DFT results

Cs2GeS3 (Cmce) was studied in r2SCAN+rVV10, where its ρ equals 3.65 g/cm^3, its energy above the convex hull of competing phases equals 47 meV atom⁻¹ and its E_coh equals 3.59 eV atom⁻¹.
Within r2SCAN, MgAu4In intermetallic (No. 65) is found to have a ρ of 14.03 g/cm^3, an energy above the convex hull of competing phases of 36 meV atom⁻¹, an E_coh of 3.30 eV atom⁻¹ and an electronic density of states at the Fermi level N(EF) of 0.29 per eV per atom.
Within r2SCAN, strontium tin oxide (Sr3Sn2O7) (No. 63) is found to have a ρ of 5.97 g/cm^3, an energy above the convex hull of competing phases of 1 meV atom⁻¹ and an E_coh of 5.22 eV atom⁻¹.
cadmium tin tantalum oxide (CdSn3Ta2O9) (No. 8) was studied in r2SCAN, where its ρ equals 7.01 g/cm^3, its energy above the convex hull of competing phases equals 101 meV atom⁻¹ and its E_coh equals 5.56 eV atom⁻¹.
palladium telluride (Pd5Te2) (No. 15) was studied in r2SCAN, where its ρ equals 10.22 g/cm^3, its energy above the convex hull of competing phases equals 94 meV atom⁻¹, its E_coh equals 3.79 eV atom⁻¹ and its electronic density of states at the Fermi level N(EF) equals 0.59 per eV per atom.
Within r2SCAN+rVV10, calcium tin arsenide (CaSnAs) (No. 129) is found to have a ρ of 4.84 g/cm^3, an energy above the convex hull of competing phases of -13 meV atom⁻¹, an E_coh of 3.79 eV atom⁻¹ and an electronic density of states at the Fermi level N(EF) of 0.24 per eV per atom.
Within r2SCAN+rVV10, MgSb2Te4 (R-3m) is found to have a ρ of 5.85 g/cm^3, an energy above the convex hull of competing phases of 17 meV atom⁻¹ and an E_coh of 2.86 eV atom⁻¹.
Within r2SCAN, Mo2GaC MAX phase (P63/mmc) is found to have a ρ of 8.58 g/cm^3, an energy above the convex hull of competing phases of 46 meV atom⁻¹, an E_coh of 5.55 eV atom⁻¹ and an electronic density of states at the Fermi level N(EF) of 0.54 per eV per atom. Experiment gives it a density of 8.79 g/cm³ (theoretical density from lattice parameters).
Heusler Fe2CrAl was studied in r2SCAN, where its ρ equals 6.59 g/cm^3, its energy above the convex hull of competing phases equals 174 meV atom⁻¹, its E_coh equals 4.10 eV atom⁻¹ and its electronic density of states at the Fermi level N(EF) equals 0.61 per eV per atom.
Sc6MoO12 (R-3) was studied in r2SCAN+rVV10, where its ρ equals 4.35 g/cm^3, its energy above the convex hull of competing phases equals -13 meV atom⁻¹ and its E_coh equals 6.98 eV atom⁻¹.
C15 LaRh2 (Fd-3m) was studied in r2SCAN, where its ρ equals 10.19 g/cm^3, its energy above the convex hull of competing phases equals -91 meV atom⁻¹ and its electronic density of states at the Fermi level N(EF) equals 0.41 per eV per atom.
hafnium aluminum phosphide (Hf4AlP) (No. 97) was studied in r2SCAN, where its ρ equals 11.38 g/cm^3, its energy above the convex hull of competing phases equals -16 meV atom⁻¹ and its electronic density of states at the Fermi level N(EF) equals 0.34 per eV per atom.